Computed values

Compound; Space group; Functional; Result
Rb2Sn2Cl5Br; Cmmm; GGA-PBEsol; "ρ 3.239 g/cm3; mean NN distance 2.909 Å; a 11.01 Å; unit-cell parameter b 11.33 Å; unit-cell edge length c 5.472 Å; avg. distance from Sn to its 6 NNs 2.779 Å"
Ca4Si6BC; R3; GGA-PBE; "ρ 2.654 g/cm3; mean NN distance 2.324 Å; a 8.447 Å; unit-cell edge length c 10.68 Å; avg. distance from C to its 3 NNs 1.950 Å; avg. distance from B to its 3 NNs 2.076 Å"
Hg4Zn2SeS2Te3; Pm; GGA-PBEsol; "ρ 7.178 g/cm3; mean NN distance 2.546 Å; a 7.408 Å; unit-cell parameter b 4.306 Å; unit-cell edge length c 10.58 Å; interaxial angle β in the conventional cell 90.32 °"
HfZr3Ge4Si4; C222; GGA-PBEsol; "ρ 7.045 g/cm3; mean NN distance 2.675 Å; a 8.727 Å; unit-cell parameter b 9.023 Å; unit-cell edge length c 5.118 Å; avg. distance from Zr to its 10 NNs 2.847 Å"
AlIn2GaTe3Se; Immm; r²SCAN; "ρ 6.094 g/cm3; mean NN distance 2.873 Å; a 6.020 Å; unit-cell parameter b 6.036 Å; unit-cell edge length c 11.82 Å; avg. distance from In to its 6 NNs 2.998 Å"
BaSrLiReO6; F-43m; GGA-PBE; "ρ 6.486 g/cm3; mean NN distance 2.117 Å; a 8.075 Å; avg. distance from Ba to its 12 NNs 2.857 Å; avg. distance from Sr to its 12 NNs 2.857 Å"
Al5Ga3PAs7; Cm; GGA-PBE; "ρ 4.014 g/cm3; mean NN distance 2.458 Å; a 13.38 Å; unit-cell parameter b 4.039 Å; unit-cell edge length c 13.98 Å; interaxial angle β in the conventional cell 100.0 °"
HfGeZrTiO8; P2; GGA-PBE; "ρ 5.587 g/cm3; mean NN distance 1.946 Å; a 5.477 Å; unit-cell parameter b 5.494 Å; unit-cell edge length c 5.790 Å; interaxial angle β in the conventional cell 117.9 °"